Mg3MoO6 in R3; an optimally tuned hybrid (PBE-based, with a spin-orbit correction); computed direct–fundamental bandgap difference (optimally tuned hybrid functional) 0.16 eV
Ti-Nb-Co compound Ti₂NbCo₃ in Imma; r2SCAN meta-GGA; G 81 GPa; Young's modulus 209 GPa
orthorhombic ZnCu₂SiSe₄; an optimally tuned hybrid with spin-orbit coupling; computed band-gap energy 1.9 eV; vs experiment: band gap 2.2 eV (orthorhombic, wurtzite-derived)
ZnNi2O4 in I41/a; r2SCAN meta-GGA; B_0 199 GPa
Mg2ZnS3 in Cc, (13-3) surface; r2SCAN+rVV10; surface energy 0.7 J/m²
Mg2FeF6 in P42/mnm; r2SCAN+U; ΔE_f -3.4 eV atom⁻¹
Gd-Cu-In compound GdCu₅In in Pnma; r2SCAN meta-GGA; B_0 114 GPa
Ca-Ac-Al compound CaAcAl in P6₃/mmc, (101̄0)-oriented surface; r2SCAN meta-GGA; surface energy 0.8 J/m²
Bi₁₅PdSc₁₆S₄₈ (bismuth palladium scandium sulfide) in P1, (011̄)-oriented surface; r2SCAN meta-GGA; surface energy 0.4 J/m²
Sc-Mg-In compound ScMgIn in P6₃/mmc; r2SCAN meta-GGA; ΔE_f -0.4 eV atom⁻¹
MgNiSi₂ (magnesium nickel silicide) in P2₁/m, (001)-oriented surface, slab: large; BEEF-vdW, on RPBE's structures; H adsorption energy (BEEF-vdW) -0.51 eV
ScLuO₂I₂ in Pmm2; the RPA on parting layers (on PBEsol's orbitals, with r2SCAN+rVV10's spacing and relaxation); exfoliation energy in the random phase approximation 9.9 meV/Å²
CaN₆ in Fddd; HSE06 hybrid DFT; cell volume per atom 13 A^3/atom
Zr4N5 in C2/m, (101) surface; r2SCAN meta-GGA; surface energy 1.4 J/m²
TlBSe₃ in Cc; DD-r2SCANH with spin-orbit coupling; computed band-gap energy 1.7 eV
hexagonal ZnSe; HSE06 hybrid DFT; computed band-gap energy 2.5 eV; vs experiment: band gap 2.8 eV (wurtzite, 0 K, direct)